Simulation summary

According to GGA-PBEsol, a neutral K interstitial in KCr5S8 (C2/m) (28-atom cell, from the pure elements) (remark: not the ground state) has an energy of formation of 0.35 eV. According to GAM, orthorhombic AlVO4 (Cmcm, No. 63) has a hole effective mass mh* harmonically averaged over directions of 1.973 m₀, a VRH shear modulus G of 70.07 GPa, a modulus of elasticity (Hill average) of 174.3 GPa, a Γ-point frequency of the computational cell's topmost phonon branch of 935.5 cm⁻¹, a Poisson's ratio from the Hill-averaged bulk and shear moduli of 0.244 and a vL (polycrystal) of 7.689 km/s.